DFT results

P_In point defect close to the Al2O3/InP(001) interface, In-terminated on the InP side (at 0.4 Å into InP off interface 1, the cation-terminated InP (001) upper face bordering Al2O3, with bonds to 3 O and 2 P) was studied in HISS (remark: one site in one model; one charge is only metastable; includes a wider rearrangement of the stack; the same calculation in HSE06 missed its lab check), where its +2/+1 CTL relative to the InP VBM equals 2.07 eV. Within r2SCAN, a P vacancy near the interface of HfO2 on InP(001) with In surface termination (8.0 Å from interface 1 toward the InP bulk, top cation-terminated (001) InP/HfO2 boundary, bonds to 4 In) (remark: one site in one model; a metastable level in HSE06; not converged with the cell's size; the same calculation in HSE06 missed its lab check) is found to have a +3/+2 CTL relative to the InP VBM of 0.13 eV and a +1/0 CTL relative to the InP VBM of 0.85 eV.